Computed values

1. alpha-Ga₂O₃ in R-3c, No. 167: r2SCAN lowest optical vibration 158 cm⁻¹, width of negative permittivity between 770 and 1250 cm⁻¹ 0 cm⁻¹
2. rhombohedral NbNaO₃ in R3c, No. 161: r2SCAN lowest optical vibration 101 cm⁻¹, width of negative permittivity between 770 and 1250 cm⁻¹ 77.7 cm⁻¹